crystal  space group  case  method  remark  result
cubic Y2O3  Ia-3  F on O's site, charge 0, spin 1/2, about C1 symmetry, nucleus: Y with 6 O at 2.24 to 2.37 Å, 3.72 Å from the atom with the most spin  DFT-HSE06  this charge is never the stable one  atomic spin population (Voronoi partitioning) 0.124 electrons; atomic s spin population ρs (PAW sphere) 0.005 electrons; atomic p spin population ρp (PAW sphere) 0.020 electrons; d contribution to the site's PAW-sphere spin magnetisation 0.057 electrons; f component of the site's PAW-sphere spin magnetisation 0.004 electrons
cubic Si (silicon)  Fd-3m  sheared along [-1-12] on (111), cell otherwise free to relax  DFT-r2SCAN  -  true shear stress at a shear strain of 1.4% 0.87 GPa; true shear stress at a shear strain of 3.5% 2.21 GPa; true shear stress at a shear strain of 7% 4.56 GPa; true shear stress at a shear strain of 10.5% 7.02 GPa; true shear stress at a shear strain of 14% 9.43 GPa; true shear stress at a shear strain of 17.5% 11.6 GPa
gas-phase silylation Al(CH3CH(CH3)O)(CH3)2 + Si2H6 → Al(CH3CH(CH3)O)(SiH3)(CH3) + SiH3CH3  -  -  ωB97M-V//ωB97X-D3(BJ)  not checked against measurements  H(products) − H(reactants) at 298 K 2.7 kJ/mol; reaction free energy ΔG at 100 °C and 1 bar 7.6 kJ/mol; reaction free energy ΔG at 200 °C and 1 bar 8.9 kJ/mol; reaction free energy ΔG at 300 °C and 1 bar 10.2 kJ/mol; reaction free energy ΔG at 400 °C and 1 bar 11.5 kJ/mol
tetragonal (P42/nmc) ZrO2 with Ce on 12.5% of the cation sites, with the dopants filling adjacent cation planes in turn, normal to the polar phase's c axis  -  stress-free, Zr28Ce4O64 cell  HSE06 on r2SCAN+rVV10 geometries  not checked against measurements  calculated band gap (counting any defect levels) 4.06 eV